Calculated properties

Formula  Case  Functional  Remark  Result
a free-standing (101) film of 8 cation layers cut from non-polar orthorhombic (Pbcn) Hf0.5Zr0.5O2  indexed on a 4.9 × 5.7 × 5.2 Å cell, Hf and Zr in alternate planes, bare  r²SCAN+rVV10  not checked against measurements; it may have no barrier to the lower form; only metastable  average net cation charge from Bader analysis in cation layer 1, counted from the termination with the higher vacuum level 2.61 e; average net cation charge from Bader analysis in cation layer 2, counted from the termination with the higher vacuum level 2.65 e; average net cation charge from Bader analysis in cation layer 3, counted from the termination with the higher vacuum level 2.66 e; average net cation charge from Bader analysis in cation layer 4, counted from the termination with the higher vacuum level 2.67 e; average net cation charge from Bader analysis in cation layer 5, counted from the termination with the higher vacuum level 2.67 e; average net cation charge from Bader analysis in cation layer 6, counted from the termination with the higher vacuum level 2.66 e
Pca2_1 HfO2 (001) slab in vacuum (6 cation layers)  polar axis c, at +1.5% biaxial strain, with 1 × (OH⁻ added on the positive face and H⁺ added on the negative face) per 27 Å² cell  r²SCAN+rVV10  not checked against measurements  ⟨q_Bader⟩ of cations in cation layer 1 (numbered from the surface that P points to) 2.62 e; ⟨q_Bader⟩ of cations in cation layer 2 (numbered from the surface that P points to) 2.66 e; ⟨q_Bader⟩ of cations in cation layer 3 (numbered from the surface that P points to) 2.67 e; ⟨q_Bader⟩ of cations in cation layer 4 (numbered from the surface that P points to) 2.67 e; ⟨q_Bader⟩ of cations in cation layer 5 (numbered from the surface that P points to) 2.66 e; ⟨q_Bader⟩ of cations in cation layer 6 (numbered from the surface that P points to) 2.62 e
free-standing (100)-cut slab of Pbca TiO2 (brookite) containing 6 layers of metal atoms  indexed on a 9.2 × 5.4 × 5.1 Å cell, with 1 H2O taken up on each face per 28 Å² cell  r²SCAN+rVV10  not checked against measurements  cation Bader charge averaged over cation layer 1 on both sides (layer 1 = outermost) 2.27 e; cation Bader charge averaged over cation layer 2 on both sides (layer 1 = outermost) 2.35 e; cation Bader charge averaged over cation layer 3 on both sides (layer 1 = outermost) 2.35 e
free-standing (101) slab of tetragonal (P42/nmc) ZrO2 with 8 cation layers  indexed on a 3.6 × 3.6 × 5.2 Å cell, in-plane lattice relaxed, with areas as cut, bare  r²SCAN+rVV10  not checked against measurements  cation Bader charge averaged over cation layer 1 on both sides (layer 1 = outermost) 2.68 e; cation Bader charge averaged over cation layer 2 on both sides (layer 1 = outermost) 2.70 e; cation Bader charge averaged over cation layer 3 on both sides (layer 1 = outermost) 2.69 e; cation Bader charge averaged over cation layer 4 on both sides (layer 1 = outermost) 2.69 e
unsupported 6-cation-layer slab model of the (11-20) surface of α-Al2O3 (corundum, R-3c)  indexed on a 4.8 × 4.8 × 13.0 Å cell, with 4 HF taken up on each face per 36 Å² cell  r²SCAN+rVV10  not checked against measurements  cation Bader charge averaged over cation layer 1 on both sides (layer 1 = outermost) 2.53 e; cation Bader charge averaged over cation layer 2 on both sides (layer 1 = outermost) 2.52 e; cation Bader charge averaged over cation layer 3 on both sides (layer 1 = outermost) 2.52 e
a free-standing (100) film of 8 cation layers cut from rock salt (Fm-3m) AlN  bare  r²SCAN+rVV10  not checked against measurements  cation Bader charge averaged over cation layer 1 on both sides (layer 1 = outermost) 2.44 e; cation Bader charge averaged over cation layer 2 on both sides (layer 1 = outermost) 2.47 e; cation Bader charge averaged over cation layer 3 on both sides (layer 1 = outermost) 2.47 e; cation Bader charge averaged over cation layer 4 on both sides (layer 1 = outermost) 2.47 e